Ca₄GeAs in No. 123 | r2SCAN | energy width ΔE of the hyperbolic window: 0.00 eV | average imaginary part of the interband relative permittivity (800–2500 nm): 0.34
Sc6Pd5Ag in Immm | r2SCAN | 3d orbital population per Sc atom (occupied states): 1.8 | centre of gravity of the occupied Sc 3d states with respect to the Fermi energy: -2.32 eV | 4d orbital population per Pd atom (occupied states): 9.3 | centre of gravity of the occupied Pd 4d states with respect to the Fermi energy: -3.68 eV | 4d orbital population per Ag atom (occupied states): 9.7 | centre of gravity of the occupied Ag 4d states with respect to the Fermi energy: -5.67 eV
NiAu₆Zn₅ in No. 71 | r2SCAN | heat of formation: -0.18 eV per atom
PtC₄N₂H₁₆Cl₆ in No. 71 | r²SCAN+rVV10 shifted to the HSE06 gap | refractive index na at 589 nm: 1.76 | refractive index along the b axis at 589 nm: 1.74 | refractive index along the c axis at 589 nm: 1.74